Calculated properties

RhSn2Sr (Cmcm, orthorhombic) | GGA-PBE | volumetric mass density 7.13 g/cm³ | E_hull (compound itself excluded from the hull) -42 meV per atom | atomisation energy per atom 4.05 eV atom⁻¹ | DOS at E_F 0.47 per eV per atom
Mn2O8Sr3 (R-3m, rhombohedral) | r2SCAN+U | average volume per atom 13.7 A^3/atom
CaCs2I6Sc (Imm2, orthorhombic) | r2SCAN+rVV10 (remark: the crystal is unstable) | reaction energy for release of solid iodine 1.99 eV per I atom
AgBr4Cs2 (Cmmm, orthorhombic), NM calculation | HSEsol | calculated minimum direct band gap 0.45 eV | volumetric mass density 4.51 g/cm³